{"compound": "non-crystalline Hf0.5Zr0.5O2 layer over a non-crystalline SiO2 underlayer", "system": "O atom (bonded to 1 Si at 1.65 Å and 2 Hf at 2.09 to 2.58 Å; 3.5 Å from the defect's centre; 0.9 Å into the amorphous SiO2 from the interface) at interstitial H (charge +1; 2.0 Å into the amorphous SiO2 from the interface) in a stack", "method": "PBEsol ΔSCF on HSE06 geometries", "remark": "atoms' shifts narrowly missed their lab check; one small model of the interface; not converged with the cell's size", "core-level O 1s binding-energy shift (relative to the same atom without the defect) [eV]": 0.31, "initial-state part of the O 1s shift (relative to the same atom without the defect) [eV]": 0.31}
{"compound": "Ni2Al3", "space_group": "P-3m1", "system": "Cd migration by the vacancy mechanism, starting from Cd on Ni's site and a vacancy of Ni, whose lowest pair has Cd moved to Al's site", "method": "optB86b-vdW on r²SCAN geometries", "remark": "the same calculation in r2SCAN missed its lab check; an upper bound", "activation energy of diffusion at a fixed vacancy concentration [eV]": 2.06}
{"compound": "dissociation of adsorbed SiClI3 into SiClI2* and I* on Si-terminated Mo5Si3(110)", "method": "r²SCAN+rVV10//rev-vdW-DF2", "remark": "not checked against measurements", "reaction energy (each species adsorbed separately) [eV]": -0.47}
{"compound": "dissociation of adsorbed SiI3N(CH3)2 into adsorbed N(CH3)2 and SiI3 on the (110) surface of tetragonal MoSi2, Mo/Si-terminated", "method": "harmonic transition-state theory on RPBE//rev-vdW-DF2", "log10 of the forward rate constant in s⁻¹ (200 °C)": -0.1, "log10 of the forward rate constant in s⁻¹ (300 °C)": 2.2, "log10 of the forward rate constant in s⁻¹ (400 °C)": 3.8, "log10 of the backward rate constant in s⁻¹ (300 °C, per site at unit coverages)": -1.6, "log10 of the reaction probability per collision from the gas (300 °C)": -7.2}